Computed values

When substitutional Pb on the Hf site (Pb$_{\mathrm{Hf}}$) in Hf$_{3}$Zn$_{3}$N in Fd$\bar{3}$m (1 in 12) is calculated with GGA-PBEsol, the density of states within about 0.4 eV of the Fermi level is 0.552 states/eV per atom.

We ran TM on PdNb2Se6 in C2/m and found that its density of states within about 0.4 eV of the Fermi level is 0.222 states/eV per atom.

When Fe substituting for Mn in TaNbMoMn in P4mm (1 in 8) is calculated with r²SCAN+rVV10, the density of states within about 0.4 eV of the Fermi level is 0.616 states/eV per atom.

When substitutional Ga on the Si site (Ga$_{\mathrm{Si}}$) (site 2 of 2) in MoSi$_{7}$C$_{8}$ in I$\bar{4}$m2 (1 in 14) is calculated with r²SCAN+D3(BJ)-ATM, the density of states within about 0.4 eV of the Fermi level is 0.085 states/eV per atom, the spin polarisation near the Fermi level is 95.91 %, the net spin moment of the cell is 3 μB and the largest spin moment on one atom is 0.888 μB.

When substitutional Te on the P site (Te$_{\mathrm{P}}$) in W$_{3}$P in C2 (1 in 8) is calculated with DFT-LDA, the density of states within about 0.4 eV of the Fermi level is 0.630 states/eV per atom.

When neutral Cu at an interstitial site (Cu$_{\mathrm{i}}$) in VPt$_{2}$Se$_{4}$Te$_{2}$ in C2/m (27-atom cell) is calculated with r²SCAN+D3(BJ), the density of states within about 0.4 eV of the Fermi level is 0.316 states/eV per atom, the spin polarisation near the Fermi level is 32.50 %, the net spin moment of the cell is 5.395 μB and the largest spin moment on one atom is 1.795 μB.

We ran optB88-vdW on B2 IrAl in Pm-3m and found that its density of states within about 0.4 eV of the Fermi level is 0.366 states/eV per atom.

We ran WC on a neutral Pd monovacancy (V$_{\mathrm{Pd}}$) in Sc$_{3}$Pd$_{2}$In$_{3}$ in P$\bar{6}$2m (24-atom cell) and found that its density of states within about 0.4 eV of the Fermi level is 0.661 states/eV per atom.